Calculations on the 119Sn Mössbauer spectrum of C4H16I4N2O2Sn (P21/c) with r²SCAN+rVV10 yield an isomer shift (IS) at the Sn site relative to CaSnO3 or SnO2 of 3.92 mm/s, a Sn Mössbauer ΔE_Q of 0.43 mm/s, a V_zz at the Sn nucleus of -5.13 ×10²¹ V/m² and a η of the EFG at Sn of 0.15.